* trigonal CaY3ScSi3 (No. 162): PBEsol degree of current spin polarization (negative when minority-spin dominated) 0.0 %
* rhombohedral Nb4C2PF2 (No. 160): r2SCAN+rVV10 degree of current spin polarization (negative when minority-spin dominated) 0.0 %, rms Fermi velocity 5.64 10⁵ m/s, ħω_p (minimum over directions) 0.17 eV, ρλ product 15.5 10⁻¹⁶ Ω m², best-axis resistivity scaling figure of merit ρ_0 × λ 10.4 10⁻¹⁶ Ω m², largest principal value of the plasma frequency tensor 5.42 eV
* tetragonal NdCo4B4 (No. 86): r2SCAN+rVV10 degree of current spin polarization (negative when minority-spin dominated) 0.0 %, rms Fermi velocity 1.81 10⁵ m/s, ħω_p (minimum over directions) 1.14 eV, ρλ product 31.5 10⁻¹⁶ Ω m², best-axis resistivity scaling figure of merit ρ_0 × λ 15.8 10⁻¹⁶ Ω m², ρ_0λ along the worst transport axis 63.2 10⁻¹⁶ Ω m²
* orthorhombic CaPdIn (No. 62): r²SCAN degree of current spin polarization (negative when minority-spin dominated) 0.0 %, maximum-to-minimum plasma frequency ratio 1.41
* cubic TiCr2 (No. 227): r²SCAN degree of current spin polarization (negative when minority-spin dominated) 0.0 %, ħω_p (minimum over directions) 4.27 eV, largest principal value of the plasma frequency tensor 4.27 eV, ρλ product 13.0 10⁻¹⁶ Ω m², best-axis resistivity scaling figure of merit ρ_0 × λ 13.0 10⁻¹⁶ Ω m², ρ_0λ along the worst transport axis 13.0 10⁻¹⁶ Ω m²
* NiAs-type nickel bismuthide: r²SCAN degree of current spin polarization (negative when minority-spin dominated) 0.0 %, ħω_p (minimum over directions) 5.68 eV, largest principal value of the plasma frequency tensor 6.72 eV, ρλ product 9.2 10⁻¹⁶ Ω m², best-axis resistivity scaling figure of merit ρ_0 × λ 8.4 10⁻¹⁶ Ω m², ρ_0λ along the worst transport axis 11.5 10⁻¹⁶ Ω m²
* hexagonal SrCuSi (No. 194): r²SCAN degree of current spin polarization (negative when minority-spin dominated) 0.0 %
* hexagonal BaIrAs (No. 194): r2SCAN+rVV10 degree of current spin polarization (negative when minority-spin dominated) 0.0 %, rms Fermi velocity 4.67 10⁵ m/s, ħω_p (minimum over directions) 1.75 eV, ρλ product 14.0 10⁻¹⁶ Ω m², best-axis resistivity scaling figure of merit ρ_0 × λ 10.2 10⁻¹⁶ Ω m², ρ_0λ along the worst transport axis 52.1 10⁻¹⁶ Ω m²
* hexagonal Y3IrI3 (No. 193): r2SCAN+rVV10 degree of current spin polarization (negative when minority-spin dominated) 0.0 %, rms Fermi velocity 2.44 10⁵ m/s, ħω_p (minimum over directions) 0.91 eV, ρλ product 59.7 10⁻¹⁶ Ω m², best-axis resistivity scaling figure of merit ρ_0 × λ 27.2 10⁻¹⁶ Ω m², ρ_0λ along the worst transport axis 148.1 10⁻¹⁶ Ω m²
* full-Heusler Co2FeSi: r²SCAN degree of current spin polarization (negative when minority-spin dominated) 98 %
* InHf4N3 (P63/mmc): r²SCAN degree of current spin polarization (negative when minority-spin dominated) 0.0 %, ħω_p (minimum over directions) 2.87 eV, largest principal value of the plasma frequency tensor 2.87 eV, ρλ product 28.1 10⁻¹⁶ Ω m², best-axis resistivity scaling figure of merit ρ_0 × λ 27.8 10⁻¹⁶ Ω m², ρ_0λ along the worst transport axis 28.7 10⁻¹⁶ Ω m²
* trigonal Ni3Bi5S2 (No. 164): r²SCAN degree of current spin polarization (negative when minority-spin dominated) 0.0 %, ħω_p (minimum over directions) 2.24 eV, largest principal value of the plasma frequency tensor 4.44 eV, ρλ product 18.3 10⁻¹⁶ Ω m², best-axis resistivity scaling figure of merit ρ_0 × λ 14.4 10⁻¹⁶ Ω m², ρ_0λ along the worst transport axis 39.4 10⁻¹⁶ Ω m²